{"compound": "melt-quenched amorphous InGaZnO4 (quench rate 270 K/ps)", "system": "O atom (bonded to 1 In, 1 Ga and 1 Zn at 1.82 to 2.11 Å), quenched sample no. 5, free of defects", "method": "HSE06 on r2SCAN geometries", "remark": "such values missed their lab check; a learned potential made the glass", "nuclear quadrupole coupling constant C_Q of ¹⁷O [MHz]": 4.90}